Computed values

Task: estimate the rev-vdW-DF2 result for tetragonal CaPt₂GaSi(100) surface [P4/nmm] (film thickness 4.1 Å) (remark: doubtful).
Answer: density of electronic states g(E) within roughly 0.2 eV on either side of the Fermi level 0.539 states/eV per atom

Task: estimate the DFT-r2SCAN result for an iridium atom occupying a platinum lattice site (Ir_Pt) (site 2 of 4) in tetragonal Pt₉Sn₂Sb [P4/mmm] (substituted fraction x = 1/18).
Answer: ΔE_sub 0.50 eV

Task: estimate the PET-OMat-S (machine-learned potential) result for a neutral vacancy on the phosphorus sublattice (V_P) in trigonal La₃Rh₉P₂ [P3̄m1] (28-atom supercell, referenced to the pure elements).
Answer: ΔEf 3.62 eV

Task: estimate the DFT-r2SCAN result for orthorhombic BaIrAl₂In₂ [Pmc2₁].
Answer: density of electronic states g(E) within roughly 0.4 eV on either side of the Fermi level 0.281 states/eV per atom and ΔH_mix relative to BaIrIn₄ (Pmma) and BaIrAl₄ (Pmma) 74.70 meV atom⁻¹

Q: What does DFT-r2SCAN give for a neutral vacancy on the yttrium sublattice (V_Y) in tetragonal Y₂IrPt₃Al₄ [P4̄m2] (supercell size: 40 atoms)?
A: The density of electronic states g(E) within roughly 0.4 eV on either side of the Fermi level is 0.505 states/eV per atom.

Task: estimate the DFT-r2SCAN result for hexagonal Hf₂CSi(112̄0) surface [P6₃/mmc] (film thickness 8.1 Å).
Answer: avg. NN distance rNN 2.259 Å, extent of the slab's atomic coordinates along the surface normal 6.514 Å and minimum atomic pair distance r_min 2.127 Å

Q: What does DFT-HSE06 give for orthorhombic CsNa₂F₃(010) surface [Immm] (film thickness 4.6 Å)?
A: The ionisation energy is 7.76 eV.

Q: What does DFT-r2SCAN give for orthorhombic K₂CuNbSe₄(010) surface [Fddd] (film thickness 13.4 Å)?
A: The electron affinity (EA) is 3.29 eV.

Q: What does r²SCAN+D3(BJ) give for ScAlCl6 [R3]?
A: The lattice parameter a is 6.150 Å, the c lattice constant is 17.41 Å, the density ρ is 2.486 g/cm³, the avg. NN distance rNN is 2.346 Å and the average interlayer spacing is 5.803 Å.

Task: estimate the DFT-r2SCAN result for a manganese atom occupying an iridium lattice site (Mn_Ir) in rhombohedral Ca₂IrRh₃ [R3̄m] (substituted fraction x = 1/4).
Answer: lattice parameter a 5.379 Å, c lattice constant 12.79 Å, mean dopant–neighbour distance over the 6 closest atoms 2.643 Å and relative change in volume per atom 0.520 %

Q: What does DFT-HSE06 give for cubic Rh₆Al₂B(111) surface [Fm3̄m] (film thickness 9.0 Å)?
A: The vacuum work function is 4.79 eV.

Q: What does MACE-MPA-0 (machine-learned potential) give for tetragonal Ba₄SbTe₂Br [I4/mmm] (remark: without LO-TO splitting)?
A: The highest Γ-point phonon frequency is 115 1/cm.

Q: What does DFT-HSE06 give for triclinic Mg₅CrSi₆O₁₈ [P1̄] (pair arrangement: intermediate) (remark: doubtful: the cells may differ in a second way, such as a distortion that only some of them made, so their differences needn't come from the stated change)?
A: The defect pairing energy (negative when pairing is favourable) is -0.047 eV.

Task: estimate the DFT-r2SCAN result for orthorhombic CaCuPtO₄ [Imma].
Answer: largest local magnetic moment (spin contribution) 0.615 Bohr magnetons

Task: estimate the DFT-r2SCAN result for tetragonal YbFe₄Ge₂(100) surface [P4₂/mnm] (film thickness 10.6 Å) (remark: 4f moments left out).
Answer: total magnetic moment per atom 1.22 μB/atom

Q: What does SOGGA give for the (0001) surface of Fe6ZrGe4 [R-3m] (13.1 Å film) (remark: not the ground state)?
A: The calculated band gap Eg is 0.00 eV.

Q: What does WC give for tetragonal MgHgSi₂P₄ [I4̄] (remark: doubtful: it includes the strain energy of another functional's geometry)?
A: The heat of formation is -0.27 eV per atom.

Q: What does PET-OMat-S (machine-learned potential) give for tetragonal Rh₅Ni₄ [I4/mmm]?
A: The heat of formation is 0.05 eV per atom.

Q: What does PET-OMAD-S (machine-learned potential) give for a neutral vacancy on the selenium sublattice (V_Se) (site 4 of 6) in monoclinic Pt₄SSe₆Te [Cm] (24-atom supercell, referenced to the pure elements) (remark: doubtful: it includes the strain energy of another functional's geometry)?
A: The ΔEf is 1.77 eV.

Q: What does DFT-PBEsol give for an aluminum atom occupying a lithium lattice site (Al_Li) in tetragonal LiNi₂P₂ [I4/mmm] (substituted fraction x = 1/5)?
A: The ΔE_sub is 1.41 eV.

Task: estimate the r²SCAN+D3(BJ) result for a neutral Se-on-S antisite (site 3 of 4) in Zr2TiS4Se2 [Cm] (36-atom cell, from the pure elements).
Answer: ΔEf 0.47 eV

Task: estimate the SG4 result for orthorhombic PdCu₅Zn₆(010) surface [Cmmm] (film thickness 5.7 Å) (remark: doubtful: it includes the strain energy of another functional's geometry).
Answer: surface formation energy 1.56 J m⁻²

Q: What does DFT-HSE06 give for cubic LiNbRhIn [F4̄3m]?
A: The aggregate compressional wave velocity VP is 5.468 km/s, the shear sound speed (polycrystalline) is 2.954 km/s and the Debye temperature (elastic) is 393.6 K.

Q: What does HSE12+SOC give for orthorhombic CsPdCl₃(110) surface [Ibam] (film thickness 8.3 Å)?
A: The ionisation energy is 7.08 eV.

Q: What does DFT-r2SCAN give for Ni2Cu3 [C2/m]?
A: The density of electronic states g(E) within roughly 0.4 eV on either side of the Fermi level is 0.779 states/eV per atom, the spin polarization P close to the Fermi level is -50.86 % and the largest local magnetic moment (spin contribution) is 0.477 Bohr magnetons.

Task: estimate the PBEsol+DMFT result for Y4HfTiIr2Si4 [I-42m].
Answer: calculated band gap Eg 0.00 eV

Task: estimate the MACE-MPA-0 (machine-learned potential) result for tetragonal MgYPd₅AsP [P4mm].
Answer: average volume per atom 16.6 Å^3/atom

Task: estimate the LAK result for a neutral vacancy on the arsenic sublattice (V_As) in monoclinic Mg₂Pd₃As₂ [C2/m] (28-atom supercell, referenced to the pure elements) (remark: doubtful: it includes the strain energy of another functional's geometry).
Answer: ΔEf 0.71 eV

Task: estimate the WC result for rhombohedral BaPdGe₂(112̄0) surface [R3̄m] (film thickness 8.6 Å) (remark: doubtful).
Answer: density of electronic states g(E) within roughly 0.2 eV on either side of the Fermi level 0.593 states/eV per atom

Task: estimate the DFT-r2SCAN result for tetragonal Rh₄Cu₅ [I4/mmm].
Answer: lattice parameter a 7.861 Å and c lattice constant 3.677 Å

Q: What does DFT-r2SCAN give for neutral nickel on the palladium site (Ni_Pd) in cubic PdNi₇ [Fm3̄m] (supercell size: 32 atoms)?
A: The density of electronic states g(E) within roughly 0.4 eV on either side of the Fermi level is 1.189 states/eV per atom, the spin polarization P close to the Fermi level is -76.73 % and the largest local magnetic moment (spin contribution) is 0.861 Bohr magnetons.

Task: estimate the r²SCAN+D3(BJ) result for Bi substituting for Cd in Cu2CdSiSe4 [Pmn21] (1 in 4).
Answer: net spin magnetic moment per cell 1 Bohr magnetons and largest local magnetic moment (spin contribution) 0.333 Bohr magnetons